Computed values

zinc-blende GaSb (space group F-43m), Be on Ga's site, charge -1 by r2SCAN meta-GGA (remark: such values missed their lab check, which had only other elements; one k-point can split like atoms by about 0.3 eV) → initial-state Sb 3d binding-energy shift from the perfect crystal (mean over 4 atoms 2.5 Å from the defect's centre) -0.39 eV, initial-state Ga 2p binding-energy shift from the perfect crystal (mean over 12 atoms 4.3 Å from the defect's centre) -0.20 eV